Computed values

Calculations on a Co$_{3}$SnBi(001) slab [Pnma, No. 62] with r²SCAN (remark: on (001), next to Co, at a higher saddle than the lowest, with the bond at 1.77 Å) yield an energy of the CO$_{2}$ dissociation transition state with the r2SCAN functional of 1.05 eV.

With r²SCAN, we obtain for a Ni$_{8}$In$_{3}$GaN$_{2}$(001) slab [P2$_{1}$/m, No. 11] (remark: on (001), nearest to Ni, at a higher saddle than the lowest, with the bond at 1.22 Å) an energy of the CO$_{2}$ dissociation transition state with the r2SCAN functional of 0.42 eV.